RPBE//rev-vdW-DF2 run on NH2 adsorbed on the Ir(111) surface with 1.9 preadsorbed Cp ligands per nm², slab cell with a surface area of 1.61 nm² (remark: the same calculation in rev-vdW-DF2 missed its lab check on clean surfaces; the layer rearranges into a lower form than its reference; the clean surface's cell may differ in width) finished: ΔΔE_ads vs. clean surface (positive = weaker binding) = 0.32 eV
RPBE//rev-vdW-DF2 run on SiH3N(CH3)2 on the Ni-terminated (100) surface of δ-Ni2Si (axes b < a < c) bearing 2.9 CH2CHCH2 species per nm², slab cell with a surface area of 1.05 nm² (remark: the same calculation in rev-vdW-DF2 missed its lab check on clean surfaces; the layer rearranges into a higher form than its reference, and a lower one may exist; it may split as it lands; an adsorbed state may be short-lived) finished: ΔΔE_ads vs. clean surface (positive = weaker binding) = 1.05 eV
RPBE//rev-vdW-DF2 run on CH3CH2I adsorbed on the Ru(0001) surface at an ethylbenzene precoverage of 1.3 nm⁻², 1.59 nm² cell, PhEt: ethylbenzene (remark: the same calculation in rev-vdW-DF2 missed its lab check on clean surfaces; the clean surface's cell may differ in width) finished: ΔΔE_ads vs. clean surface (positive = weaker binding) = 0.36 eV
r2SCAN+rVV10//rev-vdW-DF2 run on SiH2I adsorbed on Si-terminated tetragonal WSi2(112) precovered with 6.4 Br per nm², 1.24 nm² cell (remark: the same calculation in rev-vdW-DF2 missed its lab check on clean surfaces; the surface itself rearranges; the layer rearranges into a higher form than its reference, and a lower one may exist; an adsorbed state may be short-lived; the layer has a lower arrangement that the search missed) finished: ΔΔE_ads vs. clean surface (positive = weaker binding) = 1.47 eV
rev-vdW-DF2 run on BH3 adsorbed on Mo(110) precovered with 10.7 O per nm², 1.12 nm² cell (remark: this method missed its lab check on clean surfaces; the layer rearranges into a higher form than its reference, and a lower one may exist; the layer has a lower arrangement that the search missed) finished: ΔΔE_ads vs. clean surface (positive = weaker binding) = 0.75 eV
r2SCAN+rVV10//rev-vdW-DF2 run on CH3 adsorbed on the Al/Ni-terminated (110) surface of NiAl precovered with 2.4 dmap per nm², 1.64 nm² cell, dmap: 1-dimethylamino-2-propoxide (remark: the same calculation in rev-vdW-DF2 missed its lab check on clean surfaces; the layer rearranges into a lower form than its reference; the clean surface's cell may differ in width) finished: ΔΔE_ads vs. clean surface (positive = weaker binding) = 0.11 eV
optB88-vdW//rev-vdW-DF2 run on MoF5 on N(CH3)2-covered, Si-terminated Mo3Si(110) (N(CH3)2 coverage 3.0 nm⁻²), slab cell with a surface area of 1.35 nm² (remark: the same calculation in rev-vdW-DF2 missed its lab check on clean surfaces; the layer rearranges into a higher form than its reference, and a lower one may exist; an adsorbed state may be short-lived) finished: ΔΔE_ads vs. clean surface (positive = weaker binding) = 0.21 eV
RPBE//rev-vdW-DF2 run on H adatom on Rh(211) at an initial EtCp coverage of 2.2 nm⁻², slab cell with a surface area of 1.78 nm² (remark: the same calculation in rev-vdW-DF2 missed its lab check on clean surfaces; the search may have missed a lower arrangement of the layer; the clean surface's cell may differ in width) finished: ΔΔE_ads vs. clean surface (positive = weaker binding) = 0.12 eV
optB88-vdW//rev-vdW-DF2 run on SiH2CH3 adsorbed on Si-terminated CoSi2(111) precovered with 2.7 Me-amd per nm², 1.49 nm² cell, Me-amd: N,N'-dimethylacetamidinate (remark: the same calculation in rev-vdW-DF2 missed its lab check on clean surfaces; an adsorbed state may be short-lived; the layer has a lower arrangement that the search missed; the clean surface's cell may differ in width) finished: ΔΔE_ads vs. clean surface (positive = weaker binding) = -0.19 eV
rev-vdW-DF2 run on SiH3SiH2SiH2 adsorbed on Si-terminated NiSi2(111) precovered with 8.7 Cl per nm², 1.15 nm² cell (remark: this method missed its lab check on clean surfaces; the surface itself rearranges; the layer rearranges into a higher form than its reference, and a lower one may exist; an adsorbed state may be short-lived) finished: ΔΔE_ads vs. clean surface (positive = weaker binding) = 1.39 eV
rev-vdW-DF2 run on Si2H6 on CH3-covered, Si-terminated TaSi2(10-12) (CH3 coverage 7.9 nm⁻²), slab cell with a surface area of 1.53 nm² (remark: this method missed its lab check on clean surfaces; the surface itself rearranges; an adsorbed state may be short-lived; it may split as it lands; an adsorbate has partly split; the layer has a lower arrangement that the search missed; it binds differently on the clean surface) finished: ΔΔE_ads vs. clean surface (positive = weaker binding) = 1.12 eV
rev-vdW-DF2 run on SiHI2 on CH3-covered, Si-terminated NbSi2(10-12) (CH3 coverage 7.8 nm⁻²), slab cell with a surface area of 1.53 nm² (remark: this method missed its lab check on clean surfaces; the surface itself rearranges; the layer rearranges into a higher form than its reference, and a lower one may exist; an adsorbate has partly split; an adsorbed state may be short-lived; may include a further rebuilding of the surface) finished: ΔΔE_ads vs. clean surface (positive = weaker binding) = 0.89 eV